Simulation summary

1. 2H-WSe2:Ge (P63/mmc, [Ge] = 6.7×10²⁰ cm⁻³, 2.08% of Se sites), periodically doped bulk layered solid, neutral dopants, cell held at the pristine r2SCAN+rVV10 size and shape, no spin-orbit interaction: r²SCAN on r²SCAN+rVV10 geometries (remark: not checked against measurements; the valence band edge is ill-defined) ΔE on doping of the lowest split VBM level -0.096 eV, spectral weight of the lowest sublevel of the split valence band edge 78 %, doping-induced shift of the second-lowest sublevel of the split valence band edge 0.548 eV, Bloch spectral weight of the second level of the split VBM in order of increasing energy 20 %
2. 2H-MoSe2 (P63/mmc) with Ge on 2.08% of the Se sites (6.7×10²⁰ cm⁻³), bulk layered crystal, periodic array of neutral dopants, at the undoped r2SCAN+rVV10 lattice, no spin-orbit coupling: LAK on r²SCAN+rVV10 geometries (remark: not checked against measurements; the valence band edge is ill-defined) ΔE on doping of the lowest split VBM level -0.080 eV, spectral weight of the lowest sublevel of the split valence band edge 80 %, doping-induced shift of the second-lowest sublevel of the split valence band edge 0.570 eV, Bloch spectral weight of the second level of the split VBM in order of increasing energy 18 %
3. wurtzite CdSe (P63mc) with Al on 6.25% of the Cd sites (1.1×10²¹ cm⁻³), periodic array of neutral dopants, at the undoped r2SCAN+rVV10 lattice, no spin-orbit coupling: TASK on r²SCAN geometries (remark: not checked against measurements) ΔE on doping of the lowest split VBM level -0.554 eV, spectral weight of the lowest sublevel of the split valence band edge 8 %, doping-induced shift of the second-lowest sublevel of the split valence band edge -0.064 eV, Bloch spectral weight of the second level of the split VBM in order of increasing energy 82 %
4. crystalline AlSb (F-43m) containing 6.25 Cd_Al impurities per hundred Al sites (1.1×10²¹ cm⁻³), periodic impurity array (q = 0), undoped r2SCAN+rVV10 latt. params., w/o SOC: HSE06 on r²SCAN geometries (remark: not checked against measurements) ΔE on doping of the lowest split VBM level -0.704 eV, spectral weight of the lowest sublevel of the split valence band edge 7 %, doping-induced shift of the second-lowest sublevel of the split valence band edge 0.168 eV, Bloch spectral weight of the second level of the split VBM in order of increasing energy 91 %
5. InGaZnO4 (R3m) containing 3.1×10²¹ cm⁻³ of Sb_Zn defects (25% of Zn sites), crystal with Ga and Zn on separate layers, periodic array of neutral dopants, at the pristine r2SCAN lattice, dopant site point group 1, spin-orbit coupling not included: LAK on r²SCAN geometries (remark: not checked against measurements; the host is distorted throughout the cell; another form is close in energy, and other methods may prefer it; the valence band edge is ill-defined) ΔE on doping of the lowest split VBM level -0.905 eV, spectral weight of the lowest sublevel of the split valence band edge 8 %, doping-induced shift of the second-lowest sublevel of the split valence band edge -0.491 eV, Bloch spectral weight of the second level of the split VBM in order of increasing energy 13 %, change on doping of the energy of the third-lowest level split off the valence band edge -0.126 eV, spectral weight of the third-lowest VBM-derived level 13 %
6. heavily Mg-doped Si3Ge (P-4m2) with 2.08% substitution on the Si sublattice (7.5×10²⁰ cm⁻³), chemically ordered alloy, supercell of neutral dopants, mm2 dopant site with 2 Si and 2 Ge nearest neighbors, lattice constants from undoped r2SCAN, SOC not included: TASK on r²SCAN geometries (remark: not checked against measurements; its carriers are neither clearly free nor bound; the valence band edge is ill-defined) ΔE on doping of the lowest split VBM level -0.737 eV, spectral weight of the lowest sublevel of the split valence band edge 10 %, doping-induced shift of the second-lowest sublevel of the split valence band edge -0.669 eV, Bloch spectral weight of the second level of the split VBM in order of increasing energy 10 %, change on doping of the energy of the third-lowest level split off the valence band edge 0.275 eV, spectral weight of the third-lowest VBM-derived level 78 %
7. heavily V-doped Si3Ge (P-4m2) with 2.08% substitution on the Si sublattice (7.5×10²⁰ cm⁻³), chemically ordered alloy, supercell of neutral dopants, mm2 dopant site with 2 Si and 2 Ge nearest neighbors, lattice constants from undoped r2SCAN, SOC not included: HSE06 on r²SCAN geometries (remark: not checked against measurements; another form is close in energy, and other methods may prefer it) ΔE_VBM (doped − undoped, lowest sublevel, maj. spin) -0.246 eV, spectral weight carried by the lowest level split from the top of the valence band, for majority spin 79 %, ΔE_VBM (doped − undoped, 2nd-lowest sublevel, maj. spin) 1.283 eV, spectral weight of the second-lowest-energy component of the split valence band maximum in the majority-spin channel 8 %, ΔE of the third-lowest VBM-derived level on doping, majority spin 1.443 eV, share of spectral weight in the third-lowest sublevel of the split VBM, majority spin 8 %
8. crystalline BAs (F-43m) containing 6.25 O_As impurities per hundred As sites (2.3×10²¹ cm⁻³), periodic dopants (q = 0, site sym. mm2), undoped r2SCAN cell, w/o SOC: r2SCAN meta-GGA (remark: not checked against measurements; the valence band edge is ill-defined) ΔE_VBM (doped − undoped, lowest sublevel, maj. spin) -0.406 eV, spectral weight carried by the lowest level split from the top of the valence band, for majority spin 27 %, ΔE_VBM (doped − undoped, 2nd-lowest sublevel, maj. spin) -0.355 eV, spectral weight of the second-lowest-energy component of the split valence band maximum in the majority-spin channel 14 %, ΔE of the third-lowest VBM-derived level on doping, majority spin 0.158 eV, share of spectral weight in the third-lowest sublevel of the split VBM, majority spin 24 %